First-principles data

Formula & Symmetry & Theory & Remark & Result \\
\hline
orthorhombic Cu$_{2}$MnGeSe$_{4}$ & Pmn2$_{1}$, No. 31 & HSE & - & max. atomic moment 4.41 Bohr magnetons; saturation magnetization 0.00 T \\
trigonal LaO (lanthanum monoxide) & P3m1, No. 156 & r2SCAN+rVV10 & the magnetic order is undecided & max. atomic moment 0.06 Bohr magnetons; saturation magnetization 0.02 T; abs(P(E$_{F}$)) 76 % \\